Simulation summary

1. VSe₂ (vanadium diselenide), two-dimensional crystal: DFT (PBE) (remark: without LO-TO splitting) ω_max(Γ) 340 1/cm
2. cubic Ca₂Ge (dicalcium germanide) in No. 225: DFT (PBE) (remark: without LO-TO splitting) ω_max(Γ) 185 1/cm
3. tetragonal ordered EuCd₀.₅Zn₀.₅ in No. 123, at 3 GPa: r2SCAN meta-GGA mean carrier speed at the Fermi energy 2.528 10⁵ m/s, largest atomic spin magnetic moment 6.499 μ_B
4. tetragonal ordered Sc₀.₅Al₀.₅N in No. 123: DFT-LDA formation energy -1.86 eV per atom
5. monoclinic ordered Mg₀.₁₂₅Zn₀.₈₇₅S in No. 6: DFT (PBEsol) ρ_calc 3.897 g/cm3, mean nearest-neighbour (NN) spacing 2.327 Å, lattice constant a 6.604 Å, unit-cell edge length b 3.810 Å, c lattice constant 12.51 Å, conventional unit cell angle β 90.02 degrees
6. cubic ScAgCs₂F₆ in No. 225, constrained to the Cs₂AgGaF₆ lattice: DFT (PBEsol) G_VRH 17.34 GPa, Hill-averaged Young's modulus 47.89 GPa, elastic constant C11 97.84 GPa, elastic constant C12 51.62 GPa, elastic constant C44 14.29 GPa
7. monoclinic ordered PdIrGe₀.₅Si₁.₅ in No. 6: r2SCAN+rVV10 D(E) averaged from about 0.2 eV below to about 0.2 eV above E_F 0.209 states/eV per atom
8. hexagonal Co₆WNb in No. 187, (0001)-plane biaxial strain: +1.2%: DFT (PBEsol) lattice constant a 5.127 Å, c lattice constant 4.032 Å, ρ_calc 11.40 g/cm3, mean nearest-neighbour (NN) spacing 2.467 Å, min. Nb–1NN distance 2.549 Å, largest Nb–ligand distance in the first coordination shell 2.564 Å
9. monoclinic CoCuCsF₅ in No. 15: PBE+U cell volume per atom 16.6 A^3/atom
10. rhombohedral SnSb₂Se₂Te₂ in No. 166, (0001)-plane biaxial strain: -0.8%: PET-OMat-S (machine-learned potential) strain energy per atom 0.904 meV/atom, average of the two in-plane principal stresses (tension taken as positive) -0.590 GPa
11. monoclinic LaYSi₂O₇ in No. 5: HSE06@PBE calculated minimum vertical band gap 6.686 eV
12. cubic MgSc₂Se₄ (magnesium scandium selenide) in No. 227, constrained to the MgSc₂S₄ lattice: DFT (PBEsol) mean nearest-neighbour (NN) spacing 2.451 Å, avg. NN distance at the Se site (4 neighbors) 2.536 Å
13. trigonal WTaS₄ in No. 164, (0001)-plane biaxial strain: -2.4%: PBE+D3(BJ) calculated bandgap energy 0.00 eV
14. tetragonal ordered PbHf₀.₅Ti₀.₅O₃ in No. 107: MACE-MPA-0 (machine-learned potential) frequency of the lowest Γ-point optical mode (negative values denote imaginary frequencies) -46.34 1/cm
15. tetragonal InSc₂YN₄ in No. 119, (001)-plane biaxial strain: +1%: PET-OMAD-S+D3(BJ) (machine-learned potential) cell volume per atom 12.2 A^3/atom
16. BaS in P63/mmc, +0.8% uniaxial strain along [1-100]: DFT (PBEsol) frequency of the lowest Γ-point optical mode (negative values denote imaginary frequencies) 48.81 1/cm